Simulation summary

Formula, Space group, Functional, Remark, "E_mix (ref. Ca3NBi and Mg3NBi, both Pm-3m) [meV/atom]"
CaMg5N2Bi2, I4/mmm, PET-OMAD-S (machine-learned potential), doubtful: the cell and its end members may not have kept one structure, 3.272